{"formula": "m-hafnium oxide", "case": "S_{O} defect, charge +3, spin 1/2, on the O site with 3 Hf at a mean 2.08 Å, about C1 symmetry, nucleus: Hf with 6 O at 2.01 to 2.29 Å and 1 S at 2.49 Å, 2.49 Å from the atom with the most spin", "xc": "PBEsol on HSE06 geometries", "remark": "this charge is never the stable one; the isotropic part lacks core polarization", "isotropic ¹⁷⁷Hf hyperfine coupling a [MHz]": -6.64, "axial ¹⁷⁷Hf hyperfine coupling b (A∥ = a + 2b) [MHz]": -0.71}